DFT results

formula  symmetry  method  remark  enthalpy of mixing ΔH$_{mix}$ from the R32 end members ScGaO$_3$ and ScAlO$_3$ [meV per atom]
Sc$_2$AlGaO$_6$  R3, No. 146  rSCAN  doubtful: it includes the strain energy of another functional's geometry  -2.199
Sc4AlGa3O12  R3  rSCAN  doubtful: it includes the strain energy of another functional's geometry  0.217